Calculated properties

r²SCAN ΔSCF on r²SCAN+rVV10 geometries run on amorphous Al2O3 surface with OH at an areal density of 7.2 nm⁻², surface Al atom (bonded to 5 O, and to P of the adsorbate; 2.0 Å below the adsorbate-free surface's top heavy atom) beside intact adsorbed PH3, surface coverage 0.90 nm⁻² (remark: its lab check passed, but had no case like this; one small patch, and a learned potential made the glass; the surface is metastable, as it has a lower form) finished: binding energy offset of the aluminum 2p3/2 photoemission peak from the substrate's own peak = 0.64 eV, Al 2p3/2 CLS in the initial-state approximation, relative to the substrate peak = 0.63 eV, ΔBE_final(Al 2p3/2) vs. substrate peak = 0.01 eV
PBEsol ΔSCF on r²SCAN+rVV10 geometries run on clean RuAl(110), Al atom (bonded to 2 C, and to 2 Ru of the surface) of intact adsorbed AlHMe2, surface coverage 1.00 nm⁻² (remark: its lab check passed, but had no case like this; partly dissociated, with a bond stretched by over 18%; at best metastable, as a reacted form is lower) finished: binding energy offset of the aluminum 2p3/2 photoemission peak from the substrate's own peak = 0.16 eV
PBEsol ΔSCF on r²SCAN+rVV10 geometries run on clean NiAl(110), surface Al atom (bonded to 6 Ni and 3 Al, and to O of the adsorbate; 0.1 Å above the adsorbate-free surface's top heavy atom) beside intact adsorbed COS, surface coverage 1.08 nm⁻² (remark: its lab check passed, but had no case like this; at best metastable, as a reacted form is lower) finished: binding energy offset of the aluminum 2p3/2 photoemission peak from the substrate's own peak = 0.52 eV
HSE06 ΔSCF on r²SCAN+rVV10 geometries run on clean AlN(10-10), surface Al atom (bonded to 3 N, and to O of the adsorbate; level with the adsorbate-free surface's top heavy atom) beside intact adsorbed acetic acid, surface coverage 1.08 nm⁻² (remark: its lab check passed, but had no case like this; at best metastable, as a reacted form is lower) finished: binding energy offset of the aluminum 2p3/2 photoemission peak from the substrate's own peak = 0.56 eV